Calculated properties

| Formula | Space group | Method | Cell parameter a [angstrom] | Volumetric mass density [g/cm³] | Average nearest-neighbour interatomic distance [angstrom] |
|---|---|---|---|---|---|
| Ag$_{5}$La | F$\bar{4}$3m, cubic | r2SCAN | 7.890 | 9.172 | 2.935 |